Relaxed structures from a DFT study of P on Si's site at the Si core of the basal 90° Shockley partial in SiC (P63mc)

They can include metastable forms and reference structures, such as a clean host or a free molecule. Learned potentials proposed many of the starting structures, and made any amorphous part.

The defect in the dipole's cell (C448PSi447, charge -1), relaxed in r2SCAN:
896
Lattice="19.5304 -20.1947 -1.4829 17.7455 20.1947 1.5496 0 0 12.3107" pbc="T T T"
C 7.013 -2.982 -0.083
Si 5.335 -2.255 -0.099
C 19.113 -17.968 -0.012
Si 20.908 -17.344 -0.02
C 15.698 -15.421 0.008
C 20.989 -15.449 -0.001
Si 17.468 -14.8 0.007
Si 22.78 -14.824 0.002
C 17.503 -12.906 0.021
C 22.818 -12.918 0.024
Si 15.738 -12.278 0.025
Si 21.044 -12.283 0.024
Si 26.39 -12.308 0.045
C 10.429 -10.422 0.028
C 15.737 -10.398 0.038
C 21.053 -10.389 0.039
C 26.4 -10.39 0.048
Si 13.962 -9.783 0.038
Si 19.273 -9.759 0.041
Si 24.62 -9.74 0.045
C 8.648 -7.957 0.006
Si 10.42 -7.362 0.039
C 31.816 -5.309 0.039
Si 6.936 -4.856 -0.031
Si 28.183 -4.559 0.045
C 33.749 -2.811 0.017
C 28.177 -2.587 0.032
Si 31.983 -2.139 0.014
C 13.94 -7.903 0.052
C 19.249 -7.863 0.056
C 24.617 -7.825 0.054
C 29.974 -7.817 0.053
Si 15.695 -7.261 0.059
Si 21.022 -7.227 0.057
Si 26.401 -7.165 0.056
C 10.412 -5.511 0.061
C 15.642 -5.377 0.079
C 20.966 -5.338 0.07
C 26.386 -5.246 0.062
Si 12.138 -4.822 0.081
Si 17.389 -4.728 0.078
Si 22.736 -4.687 0.071
C 12.082 -2.936 0.126
C 17.271 -2.836 0.096
C 22.614 -2.798 0.085
Si 15.477 -2.219 0.112
Si 20.789 -2.185 0.088
Si 26.223 -2.051 0.075
C 15.246 -0.334 0.138
C 20.56 -0.304 0.099
C 25.864 -0.207 0.122
Si 18.761 0.322 0.103
Si 24.064 0.363 0.096
Si 10.319 -2.409 0.154
Si 13.423 0.279 0.189
C 9.895 -0.575 0.45
C 8.309 -0.56 1.102
Si 7.891 -2.393 1.442
C 2.937 -0.318 1.426
C 29.702 -0.162 1.424
Si 4.762 0.293 1.373
C 4.942 2.185 1.436
Si 6.78 2.77 1.441
Si 18.252 -17.332 1.53
C 23.661 -15.469 1.536
C 18.334 -15.44 1.543
Si 14.836 -14.779 1.55
Si 20.114 -14.81 1.542
Si 7.767 -7.355 1.539
C 7.78 -5.498 1.522
C 4.441 -2.877 1.453
Si 2.717 -2.214 1.46
Si 29.219 -2.035 1.543
C 34.903 -0.29 1.538
Si 36.697 0.334 1.53
Si 31.469 0.394 1.509
C 31.607 2.282 1.544
Si 33.375 2.886 1.546
C 6.822 4.679 1.495
Si 10.43 10.447 1.543
C 15.801 12.311 1.535
C 21.101 12.281 1.536
Si 17.586 12.932 1.532
Si 22.873 12.883 1.536
Si 12.243 12.983 1.533
C 17.648 14.824 1.514
C 22.91 14.761 1.514
Si 14.104 15.489 1.516
Si 19.438 15.451 1.507
C 19.561 17.349 1.479
Si 17.817 17.996 1.486
C 14.86 -12.895 1.561
C 20.154 -12.911 1.56
C 25.491 -12.941 1.576
Si 13.092 -12.278 1.564
Si 18.385 -12.282 1.563
Si 23.714 -12.29 1.568
C 13.088 -10.41 1.574
C 18.389 -10.393 1.577
C 23.727 -10.385 1.58
Si 11.312 -9.813 1.57
Si 16.613 -9.766 1.58
Si 21.943 -9.75 1.581
Si 27.292 -9.738 1.59
C 11.301 -7.95 1.578
C 16.587 -7.876 1.595
C 21.928 -7.848 1.593
C 27.297 -7.811 1.593
Si 13.053 -7.302 1.593
Si 18.351 -7.242 1.597
Si 23.708 -7.202 1.595
Si 29.081 -7.159 1.591
C 13.017 -5.427 1.616
C 18.292 -5.356 1.613
C 23.665 -5.306 1.606
C 29.096 -5.226 1.584
Si 9.542 -4.921 1.601
Si 14.75 -4.754 1.622
Si 20.051 -4.712 1.612
Si 25.447 -4.631 1.605
Si 30.928 -4.649 1.577
C 14.647 -2.861 1.65
C 19.926 -2.821 1.625
C 25.352 -2.736 1.618
C 31.01 -2.748 1.56
Si 18.12 -2.201 1.634
Si 23.487 -2.15 1.622
Si 34.679 -2.183 1.551
C 17.907 -0.317 1.643
C 23.219 -0.277 1.637
Si 21.418 0.336 1.63
C 10.508 2.086 1.646
C 15.932 2.203 1.637
C 21.245 2.229 1.615
C 26.439 2.377 1.603
Si 12.301 2.771 1.641
Si 17.697 2.837 1.621
Si 22.99 2.869 1.608
Si 28.168 3.008 1.56
C 12.235 4.675 1.599
C 17.611 4.727 1.598
C 22.92 4.756 1.591
C 28.186 4.859 1.557
Si 8.628 5.292 1.56
Si 14.019 5.334 1.596
Si 19.378 5.364 1.592
Si 24.667 5.417 1.584
Si 29.952 5.444 1.562
C 8.637 7.224 1.554
C 13.991 7.242 1.574
C 19.338 7.258 1.574
C 24.643 7.292 1.574
C 29.956 7.315 1.572
Si 12.204 7.869 1.567
Si 17.558 7.88 1.572
Si 22.87 7.888 1.572
Si 28.18 7.913 1.572
C 12.206 9.783 1.551
C 17.55 9.772 1.555
C 22.857 9.762 1.56
Si 15.777 10.41 1.551
Si 21.09 10.394 1.554
Si 26.398 10.373 1.566
C 9.557 -3.09 1.664
Si 12.865 -2.261 1.674
Si 16.099 0.309 1.665
Si 26.671 0.519 1.722
C 12.572 -0.378 1.756
Si 10.703 0.185 1.888
Si 7.493 0.207 2.75
C 5.622 -0.36 2.882
Si 28.834 0.544 2.933
Si 6.936 -4.856 3.046
C 7.013 -2.982 2.995
Si 5.336 -2.255 2.979
Si 2.079 0.322 2.976
C 7.686 2.106 2.97
C 2.247 2.214 2.996
Si 4.059 2.828 2.985
Si 5.933 5.337 3.036
Si 22.072 15.42 3.045
C 16.905 17.363 3.031
C 19.11 -17.969 3.066
Si 20.905 -17.344 3.057
C 15.693 -15.425 3.085
C 20.988 -15.45 3.077
Si 17.465 -14.802 3.085
Si 22.779 -14.824 3.079
C 17.502 -12.908 3.099
C 22.817 -12.918 3.102
Si 15.737 -12.279 3.103
Si 21.044 -12.284 3.102
Si 26.39 -12.308 3.122
C 10.428 -10.423 3.106
C 15.736 -10.398 3.116
C 21.053 -10.389 3.116
C 26.4 -10.391 3.126
Si 13.962 -9.783 3.116
Si 19.273 -9.759 3.119
Si 24.62 -9.741 3.122
C 8.648 -7.957 3.083
C 13.94 -7.904 3.13
C 19.249 -7.863 3.133
C 24.617 -7.825 3.132
C 29.974 -7.817 3.131
Si 10.42 -7.362 3.116
Si 15.695 -7.261 3.136
Si 21.022 -7.227 3.135
Si 26.4 -7.166 3.133
C 10.411 -5.512 3.139
C 20.965 -5.338 3.147
C 31.816 -5.311 3.117
C 26.385 -5.247 3.139
Si 22.736 -4.687 3.147
Si 28.182 -4.559 3.12
C 33.745 -2.81 3.094
C 28.176 -2.585 3.101
Si 31.976 -2.143 3.095
C 32.261 -0.26 3.062
Si 34.051 0.349 3.074
C 34.216 2.241 3.084
C 29.016 2.398 3.083
Si 9.544 2.695 3.137
Si 25.575 2.949 3.143
Si 30.772 2.94 3.087
C 9.528 4.629 3.116
C 14.932 4.712 3.139
C 20.272 4.737 3.132
C 25.548 4.819 3.123
C 30.818 4.816 3.098
Si 11.32 5.3 3.129
Si 16.708 5.354 3.133
Si 22.031 5.377 3.127
Si 27.303 5.451 3.105
C 11.311 7.224 3.108
C 16.67 7.253 3.114
C 21.995 7.265 3.113
C 27.296 7.316 3.109
Si 9.531 7.872 3.093
Si 14.884 7.875 3.11
Si 20.22 7.881 3.111
Si 25.521 7.902 3.111
C 9.538 9.795 3.082
C 14.882 9.775 3.093
C 20.208 9.766 3.095
C 25.512 9.766 3.105
Si 13.105 10.422 3.088
Si 18.439 10.403 3.091
Si 23.739 10.38 3.097
C 13.128 12.333 3.074
C 18.459 12.299 3.074
C 23.74 12.255 3.08
Si 14.921 12.948 3.072
Si 20.236 12.917 3.071
C 14.98 14.842 3.057
C 20.292 14.806 3.05
Si 16.782 15.466 3.051
C 15.641 -5.377 3.156
Si 12.138 -4.822 3.159
Si 17.389 -4.728 3.156
C 12.082 -2.936 3.204
C 17.271 -2.836 3.172
C 22.614 -2.797 3.158
Si 10.319 -2.409 3.232
Si 15.477 -2.219 3.189
Si 20.788 -2.185 3.162
Si 26.216 -2.059 3.164
C 15.246 -0.334 3.214
C 20.561 -0.303 3.166
C 25.827 -0.216 3.244
Si 18.761 0.322 3.175
Si 24.04 0.363 3.192
C 13.241 2.172 3.191
C 18.598 2.216 3.161
C 23.863 2.257 3.151
Si 15.015 2.819 3.172
Si 20.353 2.849 3.151
Si 13.423 0.279 3.266
C 9.895 -0.575 3.528
C 8.309 -0.56 4.179
C 4.441 -2.877 4.53
Si 7.891 -2.393 4.52
Si 2.717 -2.214 4.538
C 2.937 -0.318 4.504
C 29.626 -0.184 4.521
Si 4.762 0.293 4.451
C 4.942 2.185 4.514
Si 6.78 2.77 4.519
C 18.017 19.892 4.549
Si 18.247 -17.333 4.607
C 23.661 -15.469 4.614
C 18.332 -15.441 4.621
Si 14.832 -14.783 4.627
Si 20.113 -14.811 4.62
C 14.858 -12.897 4.639
C 20.154 -12.912 4.637
Si 13.091 -12.279 4.641
Si 18.384 -12.283 4.641
Si 23.714 -12.29 4.645
Si 11.312 -9.814 4.648
Si 7.767 -7.356 4.616
C 7.78 -5.498 4.6
C 31.003 -2.753 4.637
Si 34.674 -2.183 4.63
Si 29.206 -2.034 4.624
C 34.889 -0.29 4.616
Si 36.689 0.334 4.608
Si 31.409 0.385 4.587
C 31.592 2.275 4.621
Si 33.362 2.88 4.624
Si 28.166 3.003 4.637
C 6.822 4.679 4.573
C 28.18 4.858 4.639
Si 8.628 5.292 4.637
Si 29.948 5.441 4.64
C 8.637 7.224 4.631
C 29.955 7.314 4.65
Si 12.204 7.869 4.645
Si 17.558 7.88 4.65
Si 22.87 7.888 4.65
C 12.207 9.783 4.628
C 17.55 9.772 4.633
C 22.857 9.762 4.637
Si 10.43 10.447 4.621
Si 15.777 10.41 4.629
Si 21.09 10.394 4.632
Si 26.397 10.372 4.644
C 15.801 12.311 4.613
C 21.101 12.281 4.613
Si 17.586 12.932 4.61
Si 22.873 12.883 4.614
Si 12.243 12.982 4.611
C 17.648 14.825 4.592
C 22.91 14.761 4.592
Si 14.102 15.489 4.594
Si 19.438 15.451 4.585
C 19.56 17.349 4.557
Si 17.816 17.996 4.565
C 25.49 -12.941 4.654
C 13.088 -10.411 4.652
C 18.389 -10.394 4.655
C 23.726 -10.385 4.658
Si 16.613 -9.766 4.657
Si 21.943 -9.751 4.658
Si 27.292 -9.738 4.668
C 11.301 -7.95 4.656
C 16.587 -7.876 4.672
C 21.927 -7.849 4.671
C 27.297 -7.811 4.671
Si 13.052 -7.302 4.67
Si 18.351 -7.242 4.675
Si 23.706 -7.203 4.673
Si 29.079 -7.158 4.669
C 13.017 -5.427 4.694
C 18.292 -5.355 4.691
C 23.662 -5.308 4.683
C 29.093 -5.225 4.662
Si 9.542 -4.921 4.679
Si 14.75 -4.754 4.7
Si 20.051 -4.712 4.689
Si 30.925 -4.65 4.655
Si 25.443 -4.636 4.683
C 9.557 -3.09 4.742
C 14.648 -2.861 4.727
C 19.926 -2.82 4.701
C 25.342 -2.745 4.697
Si 18.12 -2.201 4.71
Si 23.477 -2.15 4.7
C 17.906 -0.316 4.718
C 23.181 -0.279 4.715
Si 16.099 0.309 4.741
Si 21.398 0.336 4.706
C 10.508 2.086 4.723
C 15.932 2.203 4.713
C 21.239 2.23 4.691
C 26.427 2.38 4.688
Si 12.301 2.771 4.719
Si 17.696 2.837 4.698
Si 22.983 2.872 4.686
C 12.235 4.675 4.676
C 17.611 4.727 4.675
C 22.918 4.759 4.668
Si 14.019 5.334 4.673
Si 19.378 5.364 4.669
Si 24.666 5.42 4.661
C 13.991 7.242 4.652
C 19.338 7.258 4.652
C 24.643 7.294 4.651
Si 28.18 7.91 4.65
Si 12.865 -2.261 4.752
C 12.573 -0.378 4.833
Si 26.604 0.521 4.853
Si 10.703 0.185 4.966
Si 7.493 0.207 5.828
C 5.623 -0.36 5.96
C 7.687 2.106 6.047
C 19.109 -17.969 6.142
Si 20.905 -17.345 6.134
Si 6.936 -4.856 6.124
C 7.013 -2.982 6.072
Si 5.336 -2.255 6.056
C 32.232 -0.259 6.139
Si 2.077 0.321 6.053
Si 34.03 0.349 6.15
Si 28.775 0.53 6.069
C 2.246 2.214 6.073
Si 4.059 2.828 6.062
Si 5.932 5.336 6.113
Si 14.921 12.948 6.15
Si 20.236 12.917 6.148
C 14.979 14.843 6.135
C 20.292 14.806 6.128
Si 22.072 15.42 6.122
Si 16.781 15.467 6.128
C 16.901 17.364 6.109
C 15.692 -15.426 6.163
C 20.988 -15.45 6.154
Si 17.464 -14.803 6.162
Si 22.779 -14.824 6.157
C 17.501 -12.908 6.177
C 22.817 -12.919 6.179
Si 15.736 -12.28 6.18
Si 21.043 -12.284 6.179
Si 26.39 -12.308 6.2
C 10.428 -10.424 6.184
C 15.736 -10.399 6.193
C 21.053 -10.389 6.194
C 26.4 -10.391 6.204
Si 13.962 -9.784 6.193
Si 19.272 -9.759 6.196
Si 24.62 -9.741 6.2
C 8.648 -7.957 6.161
C 13.94 -7.904 6.207
C 19.249 -7.863 6.211
C 24.616 -7.826 6.21
C 29.973 -7.817 6.209
Si 10.42 -7.362 6.194
Si 15.695 -7.261 6.214
Si 21.021 -7.228 6.212
Si 26.399 -7.167 6.211
C 10.412 -5.512 6.216
C 15.642 -5.376 6.234
C 20.964 -5.338 6.225
C 31.814 -5.313 6.195
C 26.382 -5.25 6.217
Si 12.138 -4.822 6.237
Si 17.39 -4.727 6.233
Si 22.734 -4.688 6.225
Si 28.177 -4.556 6.2
C 22.609 -2.798 6.236
C 33.739 -2.808 6.172
C 28.165 -2.584 6.185
Si 20.784 -2.184 6.24
Si 26.199 -2.059 6.241
Si 31.965 -2.144 6.172
C 20.547 -0.302 6.245
C 18.595 2.216 6.239
C 34.209 2.24 6.16
C 23.85 2.259 6.228
C 29.003 2.386 6.165
Si 9.544 2.695 6.215
Si 15.016 2.819 6.249
Si 20.35 2.85 6.229
Si 30.76 2.93 6.166
Si 25.562 2.958 6.224
C 9.528 4.629 6.194
C 14.933 4.712 6.217
C 20.271 4.738 6.21
C 25.543 4.826 6.201
C 30.813 4.809 6.176
Si 11.32 5.3 6.207
Si 16.708 5.354 6.211
Si 22.03 5.378 6.205
Si 27.301 5.451 6.185
C 11.311 7.224 6.185
C 16.67 7.253 6.191
C 21.995 7.266 6.191
C 27.295 7.317 6.188
Si 9.531 7.872 6.171
Si 14.884 7.875 6.188
Si 20.22 7.881 6.188
Si 25.52 7.902 6.189
C 9.537 9.795 6.16
C 14.882 9.775 6.171
C 20.207 9.766 6.173
C 25.511 9.766 6.183
Si 13.105 10.422 6.165
Si 18.439 10.403 6.169
Si 23.739 10.38 6.174
C 13.127 12.333 6.152
C 18.459 12.299 6.151
C 23.74 12.255 6.157
C 12.082 -2.936 6.282
C 17.272 -2.835 6.25
Si 10.32 -2.409 6.309
Si 15.478 -2.219 6.267
C 15.248 -0.334 6.292
C 25.743 -0.23 6.313
Si 13.423 0.279 6.344
Si 18.754 0.322 6.253
Si 23.993 0.363 6.267
C 13.241 2.172 6.269
C 9.896 -0.575 6.606
C 8.309 -0.56 7.257
Si 4.762 0.293 7.528
C 4.441 -2.877 7.608
Si 7.891 -2.393 7.598
Si 2.717 -2.214 7.615
C 2.937 -0.318 7.58
C 4.942 2.185 7.591
Si 6.78 2.77 7.596
C 19.559 17.349 7.634
Si 17.815 17.996 7.642
C 18.014 19.892 7.625
Si 18.249 -17.333 7.684
C 23.661 -15.469 7.691
C 18.333 -15.44 7.698
Si 14.833 -14.782 7.704
Si 20.113 -14.811 7.697
C 14.858 -12.897 7.717
C 20.154 -12.912 7.715
C 25.49 -12.941 7.732
Si 13.091 -12.279 7.718
Si 18.384 -12.283 7.718
Si 23.714 -12.29 7.723
C 13.088 -10.411 7.729
C 18.389 -10.394 7.732
C 23.726 -10.385 7.736
Si 11.312 -9.814 7.725
Si 16.613 -9.766 7.735
Si 21.943 -9.751 7.736
Si 27.292 -9.738 7.746
C 11.301 -7.95 7.733
C 21.927 -7.849 7.749
C 27.296 -7.811 7.749
Si 7.767 -7.356 7.694
Si 13.053 -7.302 7.748
Si 29.079 -7.157 7.746
C 7.78 -5.498 7.677
C 29.091 -5.224 7.74
Si 30.924 -4.65 7.732
C 31 -2.755 7.717
Si 34.671 -2.183 7.706
Si 29.202 -2.027 7.712
C 34.883 -0.29 7.688
C 29.62 -0.183 7.662
Si 36.686 0.333 7.683
Si 31.397 0.382 7.683
C 31.589 2.272 7.701
Si 33.358 2.879 7.701
Si 28.157 2.994 7.715
C 6.822 4.679 7.65
C 22.916 4.76 7.747
C 28.178 4.854 7.72
Si 8.628 5.292 7.715
Si 19.378 5.364 7.747
Si 24.665 5.421 7.741
Si 29.946 5.438 7.718
C 8.637 7.224 7.709
C 13.991 7.242 7.729
C 19.338 7.258 7.73
C 24.642 7.295 7.731
C 29.955 7.312 7.728
Si 12.204 7.87 7.722
Si 17.559 7.88 7.727
Si 22.87 7.888 7.728
Si 28.179 7.91 7.729
C 12.206 9.783 7.706
C 17.55 9.772 7.711
C 22.857 9.763 7.715
Si 10.429 10.447 7.699
Si 15.777 10.41 7.707
Si 21.09 10.394 7.709
Si 26.397 10.372 7.722
C 15.801 12.311 7.691
C 21.101 12.281 7.691
Si 17.585 12.932 7.687
Si 22.873 12.883 7.691
Si 12.242 12.982 7.689
C 17.647 14.825 7.67
C 22.91 14.761 7.669
Si 14.1 15.49 7.672
Si 19.437 15.451 7.662
C 16.587 -7.876 7.75
Si 18.351 -7.242 7.752
Si 23.706 -7.204 7.75
C 13.017 -5.427 7.771
C 18.292 -5.355 7.769
C 23.661 -5.309 7.761
Si 9.542 -4.921 7.756
Si 14.75 -4.754 7.777
Si 20.051 -4.711 7.768
Si 25.441 -4.637 7.761
C 9.557 -3.09 7.82
C 14.648 -2.86 7.805
C 19.926 -2.82 7.781
C 25.334 -2.749 7.774
Si 12.866 -2.261 7.83
Si 18.12 -2.2 7.789
Si 23.47 -2.149 7.778
C 17.906 -0.315 7.799
C 23.153 -0.28 7.794
Si 16.099 0.309 7.821
Si 21.384 0.336 7.786
C 10.508 2.086 7.801
C 15.931 2.203 7.792
C 21.234 2.231 7.771
C 26.415 2.384 7.758
Si 12.302 2.771 7.796
Si 17.696 2.837 7.777
Si 22.978 2.873 7.765
C 12.235 4.675 7.754
C 17.611 4.727 7.753
Si 14.02 5.334 7.751
C 12.573 -0.378 7.911
Si 26.587 0.51 7.851
Si 10.704 0.185 8.044
Si 7.493 0.207 8.905
C 5.623 -0.36 9.037
C 7.013 -2.982 9.15
Si 5.336 -2.255 9.134
Si 2.078 0.322 9.128
C 7.686 2.106 9.125
C 2.247 2.214 9.15
Si 4.059 2.828 9.139
C 19.113 -17.968 9.219
Si 20.907 -17.344 9.211
C 15.696 -15.423 9.241
C 20.989 -15.449 9.232
Si 17.467 -14.801 9.24
Si 22.78 -14.824 9.234
C 8.648 -7.957 9.239
Si 6.936 -4.856 9.201
Si 31.97 -2.143 9.247
C 32.244 -0.26 9.224
Si 34.039 0.349 9.228
Si 28.745 0.529 9.217
C 34.213 2.24 9.236
C 29.006 2.389 9.245
Si 30.761 2.93 9.241
Si 5.933 5.336 9.191
Si 9.531 7.872 9.248
C 9.537 9.795 9.238
C 14.882 9.775 9.248
Si 13.105 10.422 9.243
Si 18.439 10.403 9.246
C 13.127 12.333 9.23
C 18.459 12.299 9.229
C 23.74 12.255 9.235
Si 14.92 12.948 9.227
Si 20.236 12.917 9.226
C 14.978 14.843 9.212
C 20.292 14.806 9.205
Si 22.072 15.42 9.2
Si 16.78 15.467 9.206
C 16.9 17.364 9.186
C 17.502 -12.907 9.255
C 22.818 -12.918 9.257
Si 15.737 -12.279 9.257
Si 21.044 -12.284 9.257
Si 26.39 -12.308 9.277
C 10.429 -10.422 9.261
C 15.736 -10.398 9.271
C 21.053 -10.389 9.272
C 26.4 -10.391 9.282
Si 13.962 -9.783 9.271
Si 19.273 -9.759 9.274
Si 24.62 -9.741 9.278
C 13.94 -7.903 9.285
C 19.249 -7.863 9.289
C 24.616 -7.825 9.287
C 29.973 -7.817 9.286
Si 10.42 -7.362 9.271
Si 15.695 -7.26 9.291
Si 21.021 -7.227 9.29
Si 26.4 -7.165 9.289
C 10.412 -5.512 9.294
C 15.642 -5.376 9.312
C 20.964 -5.338 9.303
C 31.815 -5.311 9.273
C 26.383 -5.247 9.295
Si 12.138 -4.822 9.314
Si 17.39 -4.727 9.311
Si 22.735 -4.687 9.304
Si 28.179 -4.553 9.279
C 17.272 -2.835 9.329
C 22.61 -2.798 9.318
C 33.742 -2.809 9.25
C 28.169 -2.576 9.27
Si 15.478 -2.219 9.345
Si 20.786 -2.183 9.321
Si 26.197 -2.051 9.308
C 20.551 -0.302 9.332
C 25.733 -0.228 9.349
Si 18.756 0.322 9.336
Si 23.994 0.362 9.329
C 13.241 2.172 9.347
C 18.596 2.216 9.319
C 23.851 2.258 9.305
Si 9.544 2.695 9.293
Si 15.016 2.819 9.328
Si 20.351 2.85 9.309
Si 25.564 2.953 9.295
C 9.528 4.629 9.272
C 14.933 4.712 9.295
C 20.271 4.738 9.289
C 25.544 4.823 9.282
C 30.815 4.81 9.255
Si 11.32 5.3 9.284
Si 16.708 5.354 9.289
Si 22.03 5.377 9.284
Si 27.302 5.448 9.264
C 11.311 7.224 9.263
C 16.67 7.253 9.269
C 21.994 7.265 9.269
C 27.296 7.315 9.268
Si 14.884 7.875 9.266
Si 20.22 7.881 9.266
Si 25.52 7.901 9.268
C 20.207 9.766 9.251
C 25.512 9.766 9.261
Si 23.739 10.38 9.252
C 12.082 -2.936 9.359
Si 10.319 -2.409 9.387
C 15.247 -0.333 9.371
Si 13.423 0.279 9.422
C 9.896 -0.575 9.683
C 8.309 -0.56 10.335
Si 4.762 0.293 10.605
C 4.441 -2.877 10.685
Si 7.891 -2.393 10.675
Si 2.717 -2.214 10.693
C 2.937 -0.318 10.657
C 4.942 2.185 10.669
Si 6.78 2.77 10.674
C 6.822 4.679 10.728
C 17.647 14.825 10.747
C 22.91 14.761 10.747
Si 14.101 15.49 10.749
Si 19.437 15.451 10.74
C 19.56 17.349 10.711
Si 17.816 17.996 10.718
C 18.016 19.892 10.699
Si 18.255 -17.331 10.762
C 23.661 -15.469 10.769
C 18.336 -15.439 10.776
Si 14.837 -14.78 10.782
Si 20.115 -14.81 10.775
C 14.859 -12.896 10.795
C 20.155 -12.911 10.793
C 25.491 -12.941 10.809
Si 13.092 -12.278 10.796
Si 18.385 -12.282 10.796
Si 23.715 -12.29 10.8
C 13.088 -10.41 10.806
C 18.389 -10.393 10.81
C 23.727 -10.385 10.813
Si 11.313 -9.813 10.803
Si 16.613 -9.766 10.812
Si 21.943 -9.751 10.814
Si 27.292 -9.738 10.823
C 11.301 -7.95 10.811
C 16.587 -7.876 10.828
C 21.928 -7.848 10.826
C 27.297 -7.811 10.826
Si 7.767 -7.355 10.771
Si 13.053 -7.302 10.826
Si 18.351 -7.242 10.83
Si 23.707 -7.202 10.828
Si 29.08 -7.158 10.823
C 7.78 -5.498 10.755
C 13.017 -5.427 10.849
C 18.292 -5.355 10.846
C 23.664 -5.307 10.839
C 29.094 -5.224 10.817
Si 9.542 -4.921 10.834
Si 20.051 -4.712 10.846
Si 25.445 -4.632 10.839
Si 30.926 -4.647 10.809
C 31.005 -2.746 10.794
Si 34.678 -2.183 10.783
Si 29.208 -2.027 10.8
C 34.899 -0.29 10.762
C 29.67 -0.153 10.789
Si 36.695 0.334 10.758
Si 31.446 0.393 10.771
Si 26.646 0.505 10.832
C 31.603 2.279 10.777
C 26.433 2.376 10.831
Si 22.985 2.871 10.843
Si 33.371 2.883 10.778
Si 28.163 2.999 10.78
C 12.235 4.675 10.832
C 17.611 4.727 10.831
C 22.918 4.758 10.826
C 28.184 4.854 10.804
Si 8.628 5.292 10.793
Si 14.019 5.334 10.829
Si 19.378 5.364 10.825
Si 24.666 5.419 10.82
Si 29.949 5.441 10.795
C 8.637 7.224 10.786
C 13.991 7.242 10.807
C 19.338 7.258 10.808
C 24.642 7.294 10.809
C 29.955 7.313 10.806
Si 12.204 7.87 10.8
Si 17.558 7.88 10.805
Si 22.87 7.888 10.806
Si 28.18 7.912 10.806
C 12.206 9.783 10.784
C 17.55 9.772 10.788
C 22.857 9.762 10.793
Si 10.43 10.447 10.776
Si 15.777 10.41 10.784
Si 21.09 10.394 10.787
Si 26.398 10.373 10.799
C 15.801 12.311 10.768
C 21.101 12.281 10.769
Si 17.586 12.932 10.765
Si 22.873 12.883 10.769
Si 12.242 12.983 10.767
Si 14.75 -4.754 10.855
C 9.557 -3.09 10.897
C 14.648 -2.861 10.883
C 19.927 -2.82 10.86
C 25.344 -2.74 10.854
Si 12.865 -2.261 10.907
Si 18.121 -2.201 10.868
Si 23.48 -2.148 10.856
C 17.907 -0.316 10.879
C 23.189 -0.278 10.881
Si 16.099 0.309 10.9
Si 21.403 0.336 10.871
C 10.508 2.086 10.879
C 15.932 2.203 10.87
C 21.24 2.229 10.85
Si 12.301 2.771 10.874
Si 17.696 2.837 10.855
C 12.573 -0.378 10.989
Si 10.703 0.185 11.121
Si 7.493 0.207 11.983
C 5.622 -0.36 12.115
Si 2.079 0.322 12.207
C 7.686 2.106 12.203
C 2.247 2.214 12.228
Si 4.059 2.828 12.217
C 32.293 -0.259 12.296
Si 34.068 0.35 12.305
P 28.835 0.541 12.262
C 34.222 2.242 12.315
C 29.031 2.357 12.317
Si 30.788 2.938 12.318
C 9.528 4.629 12.349
C 30.816 4.812 12.332
Si 5.933 5.337 12.269
Si 27.301 5.455 12.339
C 11.31 7.224 12.341
C 16.67 7.253 12.347
C 21.994 7.265 12.347
C 27.295 7.319 12.343
Si 9.531 7.872 12.326
Si 14.884 7.875 12.343
Si 20.22 7.881 12.344
Si 25.52 7.903 12.345
C 9.537 9.795 12.315
C 14.882 9.775 12.326
C 20.208 9.766 12.328
C 25.511 9.767 12.339
Si 13.105 10.422 12.321
Si 18.439 10.403 12.324
Si 23.739 10.38 12.33
C 13.128 12.333 12.308
C 18.459 12.299 12.306
C 23.74 12.255 12.313
Si 14.921 12.948 12.304
Si 20.236 12.917 12.304
C 14.98 14.843 12.289
C 20.292 14.806 12.283
Si 22.072 15.42 12.277
Si 16.782 15.466 12.283
C 16.904 17.363 12.263
C 13.241 2.172 12.425
C 18.598 2.216 12.396
C 23.866 2.256 12.382
Si 9.544 2.695 12.37
Si 15.015 2.819 12.405
Si 20.354 2.849 12.386
Si 25.578 2.945 12.37
C 14.932 4.712 12.373
C 20.272 4.737 12.367
C 25.548 4.818 12.358
Si 11.32 5.3 12.362
Si 16.708 5.354 12.366
Si 22.031 5.377 12.362
C 18.017 19.893 13.779
